DFT results

According to LDA, bilayer ZnBr2 in the CdI2 structure, parallel, AbC AbC stacked (bottom-up stacking notation, uppercase anions) (remark: not checked against measurements) has a valence band edge referenced to the upper vacuum level of -6.989 eV and a conduction band edge with respect to the vacuum level above the slab of -3.706 eV.

According to r2SCAN+rVV10//rev-vdW-DF2, the reaction Ti(N(CH3)2)3(Cp)* + H* → Ti(N(CH3)2)2(Cp)* + HN(CH3)2* on N/Ti-terminated TiN(100) (remark: the same calculation in rev-vdW-DF2 missed its lab check) has an energy barrier measured from the isolated adsorbed reactants of 1.80 eV.

At the r2SCAN level, an H atom (of a hydroxyl; nearest O at 0.970 and 2.21 Å; its O has Ga at 1.96 Å (which has 6 O), Zn at 2.07 Å (4 O)) at interstitial H (charge -1; as a hydroxyl; nearest metals Ga at 2.4 Å, Ga at 2.6 Å, Zn at 2.6 Å, Zn at 2.8 Å and Zn at 3.0 Å) in a-Ga-Zn-O (cation ratio Ga:Zn = 1:2) (remark: such values missed their lab check, which had only other elements; a learned potential made the glass; metals trap two of the electrons, and in HSE06 such forms are almost never as stable as charge +1) shows a ²H NMR quadrupolar coupling parameter C_Q of 0.285 MHz and an asymmetry parameter of the nuclear quadrupole interaction of 0.02.

According to PBEsol ΔSCF on r2SCAN geometries, C_N–Sc_Al in wurtzite aluminum nitride (charge +3, atom: Sc with 3 N at 2.03 to 2.09 Å and 1 C at 2.38 Å, part of the defect) (remark: such values missed their lab check, which had only other elements; an unsure alignment) has a Sc 2p core-level binding energy shift relative to substitutional Sc on the Al site in charge state 0 of 1.73 eV.

At the transition-state theory on PBEsol with r2SCAN+rVV10's prefactor level, a single Ge adatom on Al(100) (remark: the same calculation in r2SCAN+rVV10 missed its lab check on barriers; the prefactor is assumed, and may be tenfold off) shows a rate constant kex(25 °C) per path for exchange with a surface atom of 94 s⁻¹, a rate constant kex(100 °C) per path for exchange with a surface atom of 12000 s⁻¹, a rate constant kex(250 °C) per path for exchange with a surface atom of 3.1e+06 s⁻¹ and a rate constant kex(400 °C) per path for exchange with a surface atom of 6.6e+07 s⁻¹.

At the harmonic transition-state theory on rev-vdW-DF2 level, the reaction Cu(iPr-amd)* → Cu(CH3CH(CH2)NC(CH3)NCH(CH3)CH3)* + H* on Al-terminated θ-CuAl2(001) precovered with 16.4 H per nm² (1.83 nm² cell, iPr-amd: N,N'-diisopropylacetamidinate) (remark: this method missed its lab check on clean surfaces' barriers; the surface itself rearranges; the layer rearranges into a higher form than its reference, and a lower one may exist; may include a further rebuilding of the surface; may be too fast, as any rise to the separated fragments isn't counted) shows a log10 of the forward rate constant in s⁻¹ at 200 °C of -6.2, a log10 of the forward rate constant in s⁻¹ at 300 °C of -2.9 and a log10 of the forward rate constant in s⁻¹ at 400 °C of -0.7.

According to r2SCAN+rVV10, GaN(10-10) with 4.1 × 10¹⁴ NH2 cm⁻² replaced by Cl, starting from one NH2 per top Ga and one H per top N (periodic surface cell, 0.99 nm² in area) has a nbb,broken per simulation cell of 0.

According to HSE06, vanadium substituting for Si complexed with a Si-site vacancy in 4H-silicon carbide (4H polytype, charge -1, spin 1, on the hexagonal site of Si and the quasi-cubic site of Si, about Cs symmetry, nucleus: V with 4 C at 1.77 to 2.01 Å, part of the defect, 3.1 Å from the atom with the most spin) (remark: not checked against measurements) has a ⁵¹V nuclear quadrupole coupling constant (NQCC) of 6.95 MHz and a nuclear quadrupole coupling asymmetry η of 0.21.